{"formula": "amorphous In-Ga-Zn oxide (In:Ga:Zn = 3:1:2)", "case": "Ga atom (bonded to 4 O; 2.27 Å from the defect) at interstitial H (charge -1; as a hydroxyl; nearest metals Ga at 2.3 Å, Zn at 2.6 Å, In at 2.7 Å, Ga at 2.8 Å and In at 2.8 Å)", "xc": "LAK on r2SCAN geometries", "remark": "such values missed their lab check; a learned potential made the glass; it may ionize in a larger cell; metals trap two of the electrons, and in HSE06 such forms are almost never as stable as charge +1; the sign means little, as η is near 1", "NQCC C_Q for Ga-71 [MHz]": 13.2}
{"formula": "gallium zinc oxide (amorphous, 5 Ga per 1 Zn)", "case": "Ga atom (bonded to 4 O; 3.88 Å from the defect) at interstitial H (charge -1; as H on metal; nearest metals Zn at 1.6 Å, Ga at 1.7 Å, Ga at 3.0 Å, Ga at 3.1 Å and Ga at 3.6 Å)", "xc": "r2SCAN", "remark": "such values missed their lab check; a learned potential made the glass; usually not the lowest form at this charge", "NQCC C_Q for Ga-71 [MHz]": -17.1, "asymmetry parameter η of the electric field gradient tensor": 0.49}
{"formula": "indium gallium oxide (amorphous, 1 In per 5 Ga)", "case": "Ga atom (with a share of the trapped electrons; neighbours O at 1.91, 1.92 and 1.95 Å; nearest metal In at 2.66 Å; 1.57 Å from the defect) at an O vacancy holding one H (charge -1; as H on metal; the missing O was bonded to 1 In and 2 Ga; nearest metals Ga at 1.6 Å, In at 1.7 Å, Ga at 2.2 Å, Ga at 3.3 Å and In at 3.4 Å)", "xc": "HSE06 on r2SCAN geometries", "remark": "such values missed their lab check; a learned potential made the glass; metals trap two of the electrons, and in HSE06 such forms are almost never as stable as charge +1; includes a lasting rearrangement of the glass; the sign means little, as η is near 1", "NQCC C_Q for Ga-71 [MHz]": -23.4, "asymmetry parameter η of the electric field gradient tensor": 0.97}
{"formula": "gallium zinc oxide (amorphous, 2 Ga per 1 Zn)", "case": "Ga atom (bonded to 5 O at 1.84 to 2.04 Å), undefected host, quenched structure no. 8", "xc": "HSE06 on r2SCAN geometries", "remark": "such values missed their lab check; a learned potential made the glass; the sign means little, as η is near 1", "NQCC C_Q for Ga-71 [MHz]": -11.8}
{"formula": "amorphous InGaZnO4 generated with a cooling rate of 270 K/ps", "case": "Ga atom (bonded to 4 O; 2.88 Å from the defect) at interstitial H (charge -1; as a hydroxyl; nearest metals In at 2.4 Å, In at 2.6 Å, Zn at 2.6 Å, Zn at 2.8 Å and Ga at 2.9 Å)", "xc": "HSE06 on r2SCAN geometries", "remark": "such values missed their lab check; a learned potential made the glass; it may ionize in a larger cell; metals trap two of the electrons, and in HSE06 such forms are almost never as stable as charge +1; includes a lasting rearrangement of the glass", "NQCC C_Q for Ga-71 [MHz]": 17.1}
{"formula": "indium gallium oxide (amorphous, 1 In per 2 Ga)", "case": "Ga atom (bonded to 4 O; 3.29 Å from the defect) at an O vacancy (charge 0; the missing O was bonded to 1 In and 2 Ga; nearest metals Ga at 1.5 Å, In at 1.5 Å, Ga at 2.5 Å, Ga at 3.3 Å and In at 3.4 Å)", "xc": "r2SCAN", "remark": "such values missed their lab check; a learned potential made the glass", "NQCC C_Q for Ga-71 [MHz]": 12.3, "asymmetry parameter η of the electric field gradient tensor": 0.78}
{"formula": "amorphous indium gallium zinc oxide with an atomic ratio of In:Ga:Zn = 2:1:2", "case": "Ga atom (bonded to 4 O; 3.21 Å from the defect) at an O vacancy holding one H (charge +1; as H on metal; the missing O was bonded to 1 In, 1 Ga and 1 Zn; nearest metals Ga at 1.7 Å, In at 2.3 Å, Zn at 2.4 Å, In at 3.3 Å and Zn at 3.3 Å)", "xc": "LAK on r2SCAN geometries", "remark": "such values missed their lab check; a learned potential made the glass", "NQCC C_Q for Ga-71 [MHz]": -14.8}
{"formula": "indium gallium oxide (amorphous, 1 In per 1 Ga)", "case": "Ga atom (bonded to 4 O; 3.66 Å from the defect) at an O vacancy (charge 0; the missing O was bonded to 2 In and 2 Ga; nearest metals In at 2.0 Å, Ga at 2.0 Å, Ga at 2.4 Å, In at 2.9 Å and In at 3.4 Å)", "xc": "r2SCAN", "remark": "such values missed their lab check; a learned potential made the glass", "NQCC C_Q for Ga-71 [MHz]": -20.2, "asymmetry parameter η of the electric field gradient tensor": 0.59}
{"formula": "amorphous In-Ga oxide (In:Ga = 2:1)", "case": "Ga atom (bonded to 4 O at 1.83 to 1.87 Å), defect-free, quenched sample 8", "xc": "r2SCAN", "remark": "such values missed their lab check; a learned potential made the glass", "NQCC C_Q for Ga-71 [MHz]": 14.7, "asymmetry parameter η of the electric field gradient tensor": 0.56}
{"formula": "am-Ga2O3", "case": "Ga atom (bonded to 5 O at 1.85 to 2.07 Å), undefected host, quenched structure no. 6", "xc": "r2SCAN", "remark": "such values missed their lab check; a learned potential made the glass", "NQCC C_Q for Ga-71 [MHz]": -19.7, "asymmetry parameter η of the electric field gradient tensor": 0.53}
{"formula": "amorphous indium gallium zinc oxide with an atomic ratio of In:Ga:Zn = 1:3:2", "case": "Ga atom (bonded to 4 O; 3.71 Å from the defect) at an O vacancy (charge 0; the missing O was bonded to 2 Ga and 1 Zn; nearest metals Ga at 1.5 Å, Ga at 1.6 Å, Zn at 1.9 Å, Ga at 3.5 Å and Zn at 3.5 Å)", "xc": "HSE06 on r2SCAN geometries", "remark": "such values missed their lab check; a learned potential made the glass", "NQCC C_Q for Ga-71 [MHz]": -19.7}
{"formula": "amorphous indium gallium zinc oxide with an atomic ratio of In:Ga:Zn = 1:2:1", "case": "Ga atom (bonded to 5 O at 1.83 to 2.22 Å), undefected host, quenched structure no. 8", "xc": "HSE06 on r2SCAN geometries", "remark": "such values missed their lab check; a learned potential made the glass", "NQCC C_Q for Ga-71 [MHz]": -21.5}
{"formula": "amorphous indium gallium zinc oxide with an atomic ratio of In:Ga:Zn = 1:4:1", "case": "Ga atom (bonded to 4 O at 1.83 to 1.88 Å), undefected host, quenched structure no. 8", "xc": "r2SCAN", "remark": "such values missed their lab check; a learned potential made the glass", "NQCC C_Q for Ga-71 [MHz]": -16.5, "asymmetry parameter η of the electric field gradient tensor": 0.28}
{"formula": "amorphous Ga-Zn oxide (Ga:Zn = 1:5)", "case": "Ga atom (bonded to 4 O; 3.22 Å from the defect) at an O vacancy holding one H (charge +1; as H on metal; the missing O was bonded to 1 Ga and 3 Zn; nearest metals Ga at 1.8 Å, Zn at 2.0 Å, Zn at 2.5 Å, Zn at 2.7 Å and Ga at 3.2 Å)", "xc": "LAK on r2SCAN geometries", "remark": "such values missed their lab check; a learned potential made the glass", "NQCC C_Q for Ga-71 [MHz]": 25.8}
{"formula": "amorphous indium gallium zinc oxide with an atomic ratio of In:Ga:Zn = 4:2:3", "case": "Ga atom (bonded to 4 O and 1 H; to 4 O without the defect; 1.76 Å from the defect) at an O vacancy with one H 3.7 Å away (charge -1; as H on metal; the missing O was bonded to 1 In, 1 Ga and 2 Zn; the metals nearest to the vacant site are Zn at 1.6 Å, In at 2.0 Å, In at 2.2 Å, Zn at 2.3 Å and Ga at 3.0 Å)", "xc": "r2SCAN", "remark": "such values missed their lab check; a learned potential made the glass; it may ionize in a larger cell; metals trap two of the electrons, and in HSE06 such forms are almost never as stable as charge +1", "NQCC C_Q for Ga-71 [MHz]": 9.7, "asymmetry parameter η of the electric field gradient tensor": 0.44}
{"formula": "gallium zinc oxide (amorphous, 1 Ga per 2 Zn)", "case": "Ga atom (neighbours O at 1.75, 1.78 and 1.80 Å; nearest metal Zn at 3.12 Å; 2.46 Å from the defect) at an O vacancy (charge +2; the missing O was bonded to 1 Ga and 2 Zn; nearest metals Zn at 2.1 Å, Zn at 2.1 Å, Ga at 2.5 Å, Zn at 2.9 Å and Zn at 3.3 Å)", "xc": "HSE06 on r2SCAN geometries", "remark": "such values missed their lab check; a learned potential made the glass; includes a lasting rearrangement of the glass", "NQCC C_Q for Ga-71 [MHz]": 67.1, "asymmetry parameter η of the electric field gradient tensor": 0.26}
{"formula": "amorphous indium gallium zinc oxide with an atomic ratio of In:Ga:Zn = 1:3:6", "case": "Ga atom (bonded to 4 O; 3.57 Å from the defect) at an O vacancy holding one H (charge +1; as H on metal; the missing O was bonded to 2 Ga and 1 Zn; nearest metals Ga at 1.8 Å, Ga at 1.8 Å, Zn at 2.6 Å, Zn at 3.2 Å and Ga at 3.4 Å)", "xc": "HSE06 on r2SCAN geometries", "remark": "such values missed their lab check; a learned potential made the glass", "NQCC C_Q for Ga-71 [MHz]": 18.8}
{"formula": "gallium zinc oxide (amorphous, 1 Ga per 1 Zn)", "case": "Ga atom (bonded to 4 O; 3.31 Å from the defect) at an O vacancy (charge +2; the missing O was bonded to 2 Ga and 1 Zn; nearest metals Zn at 1.5 Å, Ga at 2.1 Å, Ga at 2.9 Å, Zn at 3.1 Å and Ga at 3.3 Å)", "xc": "HSE06 on r2SCAN geometries", "remark": "such values missed their lab check; a learned potential made the glass; includes a lasting rearrangement of the glass; the sign means little, as η is near 1", "NQCC C_Q for Ga-71 [MHz]": 12.8}
{"formula": "amorphous indium gallium zinc oxide with an atomic ratio of In:Ga:Zn = 2:1:3", "case": "Ga atom (bonded to 5 O; 2.67 Å from the defect) at interstitial H (charge -1; as a hydroxyl; nearest metals Zn at 2.5 Å, Ga at 2.7 Å, Zn at 2.7 Å, In at 2.9 Å and In at 2.9 Å)", "xc": "HSE06 on r2SCAN geometries", "remark": "such values missed their lab check; a learned potential made the glass; it may ionize in a larger cell; metals trap two of the electrons, and in HSE06 such forms are almost never as stable as charge +1; includes a lasting rearrangement of the glass; the sign means little, as η is near 1", "NQCC C_Q for Ga-71 [MHz]": -12.4}
{"formula": "amorphous indium gallium zinc oxide with an atomic ratio of In:Ga:Zn = 2:3:1", "case": "Ga atom (bonded to 5 O; 3.27 Å from the defect) at interstitial H (charge -1; as H on metal; nearest metals Ga at 1.9 Å, In at 1.9 Å, Ga at 3.0 Å, Ga at 3.2 Å and Ga at 3.3 Å)", "xc": "r2SCAN", "remark": "such values missed their lab check; a learned potential made the glass; usually not the lowest form at this charge", "NQCC C_Q for Ga-71 [MHz]": 8.8, "asymmetry parameter η of the electric field gradient tensor": 0.43}